Task: estimate the DFT-r2SCAN result for Hf2ZrCo (space group Cmc21).
Answer: mean distance from Hf to its 2 nearest neighbours 2.574 Å

Task: estimate the DFT-r2SCAN result for Ga₂HfO₂Zr₅ (space group No. 38).
Answer: mean distance from Hf to its 2 nearest neighbours 2.225 Å